Computed values

cubic LiIrAl₂ in Fm3̄m by r²SCAN => density of states within about 0.2 eV of the Fermi level 0.373 states/eV per atom, mean Fermi velocity 7.984 10⁵ m/s
trigonal Li₂AgHF₂ in P3̄m1, -2.25% biaxial strain in (0001), no Poisson relaxation by PBEsol (remark: doubtful) => density of states within about 0.2 eV of the Fermi level 0.078 states/eV per atom
hexagonal NbMoSe₄ in P6̄m2 by PBEsol => density of states within about 0.2 eV of the Fermi level 0.482 states/eV per atom
cubic AgSn₃ in Pm3̄m by r²SCAN (remark: doubtful) => density of states within about 0.2 eV of the Fermi level 0.346 states/eV per atom
Si4C3Ge in Cm, -3% uniaxial strain along [100] by PBEsol => density of states within about 0.2 eV of the Fermi level 0.139 states/eV per atom, uniaxial stress, positive in tension -8.646 GPa
hexagonal GaVTe₄ in P6̄m2 by LDA (remark: doubtful: the cell's symmetry or starting geometry may have kept it from a lower structure) => density of states within about 0.2 eV of the Fermi level 0.691 states/eV per atom, spin polarisation near the Fermi level -6.94 %, largest spin moment on one atom 1.066 μB
tetragonal Co₅Ge₂Si₃ in P4/mmm by r²SCAN => density of states within about 0.2 eV of the Fermi level 0.306 states/eV per atom, spin polarisation near the Fermi level -10.78 %, largest spin moment on one atom 0.916 μB
α-Ta₂C in P3̄m1, at p = 20 GPa by PBEsol => density of states within about 0.2 eV of the Fermi level 0.230 states/eV per atom
orthorhombic CrMoN₂ in Pmm2 by PBEsol => density of states within about 0.2 eV of the Fermi level 0.614 states/eV per atom, mean Fermi velocity 3.605 10⁵ m/s, shear modulus (Hill average) 200.2 GPa, Young's modulus (Hill average) 509.6 GPa, Poisson's ratio (Hill average) 0.273, longitudinal speed of sound in a polycrystal 8.848 km/s
orthorhombic HfZrTi₂N₄ in Pmmm by PBEsol => density of states within about 0.2 eV of the Fermi level 0.390 states/eV per atom
trigonal IrCuAl₃ in P3m1 by PBEsol => density of states within about 0.2 eV of the Fermi level 0.199 states/eV per atom, Drude plasma energy (mean over directions) 5.103 eV, Drude plasma energy (in the basal plane) 5.561 eV, Drude plasma energy (along c) 4.033 eV, resistivity times mean free path, ρλ (mean over directions) 16.63 10⁻¹⁶ Ω m², resistivity times mean free path, ρλ (in the basal plane) 13.89 10⁻¹⁶ Ω m²
RuSi2 in Fm-3m, on the lattice of NiSi2 by PBEsol => density of states within about 0.2 eV of the Fermi level 0.610 states/eV per atom, mean Fermi velocity 6.451 10⁵ m/s
hexagonal ReMoS₂Se₂ in P6̄m2 by r²SCAN => density of states within about 0.2 eV of the Fermi level 0.332 states/eV per atom, spin polarisation near the Fermi level 60.62 %, largest spin moment on one atom 0.698 μB
trigonal InBSb₂ in P3m1 by PBE => density of states within about 0.2 eV of the Fermi level 0.245 states/eV per atom, mean Fermi velocity 4.462 10⁵ m/s, shear modulus (Hill average) 21.17 GPa, Young's modulus (Hill average) 55.53 GPa, elastic constant C11 66.43 GPa, elastic constant C12 30.80 GPa
NaTl in Fd-3m by PBE+D3(BJ) => density of states within about 0.2 eV of the Fermi level 0.335 states/eV per atom, mean Fermi velocity 7.067 10⁵ m/s
tetrataenite (NiFe) by PBEsol => density of states within about 0.2 eV of the Fermi level 0.636 states/eV per atom, mean Fermi velocity 4.565 10⁵ m/s, spin polarisation near the Fermi level -31.77 %, largest spin moment on one atom 2.534 μB [observed: Fe0.5Ni0.5 (alloy, Fm-3m): ordered moment 2.6 μB (for Fe, neutron diffraction and magnetometry)]
trigonal PbHg₂SnO₅ in P3m1 by r2SCAN+D3(BJ) => density of states within about 0.2 eV of the Fermi level 0.163 states/eV per atom
hexagonal PdCu₂Sn in P6̄m2 by LDA => density of states within about 0.2 eV of the Fermi level 0.445 states/eV per atom, mean Fermi velocity 7.671 10⁵ m/s
trigonal TaNbC in P3m1, biaxially strained by +1.5% in the (101̄0) plane by rSCAN (remark: doubtful: the k-mesh, or the interpolation on it, may be too coarse) => density of states within about 0.2 eV of the Fermi level 0.231 states/eV per atom
orthorhombic Mn₃B in Cmcm by LDA (VWN) (remark: doubtful) => density of states within about 0.2 eV of the Fermi level 1.132 states/eV per atom
NbMoSe2S2 in P3m1, -1.5% uniaxial strain along [1-100], other dimensions held by PBE+D3(BJ) => density of states within about 0.2 eV of the Fermi level 0.464 states/eV per atom, energy relative to the unstrained cell 2.774 meV/atom, uniaxial stress, positive in tension -2.823 GPa
tetragonal TiAgPt₂ in P4/mmm, using the TiAgAl₂ cell parameters by PBEsol => density of states within about 0.2 eV of the Fermi level 1.074 states/eV per atom, mean Fermi velocity 2.174 10⁵ m/s, spin polarisation near the Fermi level 49.11 %, largest spin moment on one atom 0.490 μB, Drude plasma energy (mean over directions) 3.586 eV, Drude plasma energy (in the basal plane) 3.174 eV
cubic IrSi in Pm3̄m by PW91 => density of states within about 0.2 eV of the Fermi level 1.143 states/eV per atom, mean Fermi velocity 3.437 10⁵ m/s
tetragonal MoCo in P4/mmm by PBE => density of states within about 0.2 eV of the Fermi level 0.863 states/eV per atom, spin polarisation near the Fermi level -35.45 %, largest spin moment on one atom 1.785 μB
Mn6InGaN2 in P4/mmm, -4.5% biaxial strain in the (001) plane by PBEsol => density of states within about 0.2 eV of the Fermi level 0.675 states/eV per atom, spin polarisation near the Fermi level -30.95 %, largest spin moment on one atom 2.308 μB, energy relative to the unstrained cell 80.82 meV/atom, mean in-plane stress, positive in tension -29.31 GPa
In3Sn2 in Fmmm by PBE+D3(BJ) => density of states within about 0.2 eV of the Fermi level 0.507 states/eV per atom
trigonal HfSeTe in P3m1 by PBE+D3(BJ) => density of states within about 0.2 eV of the Fermi level 0.227 states/eV per atom
monoclinic Zr₂V₂WRe in C2/m by r²SCAN => density of states within about 0.2 eV of the Fermi level 0.758 states/eV per atom
trigonal Al₃P₂As in P3̄m1, biaxially strained by +3% in the (0001) plane by r²SCAN => density of states within about 0.2 eV of the Fermi level 0.318 states/eV per atom, energy relative to the unstrained cell 18.06 meV/atom, mean in-plane stress, positive in tension 5.393 GPa
CsCl-type SiRu in Pm-3m, +1.6% biaxial strain in the (001) plane, other dimensions held by r²SCAN => density of states within about 0.2 eV of the Fermi level 0.114 states/eV per atom
rhombohedral Ge₂Si₃C₃Sn₂ in R3m by LAK => density of states within about 0.2 eV of the Fermi level 0.142 states/eV per atom
rhombohedral K₂In₃Ga₃ in R3m by r²SCAN (remark: doubtful) => density of states within about 0.2 eV of the Fermi level 0.230 states/eV per atom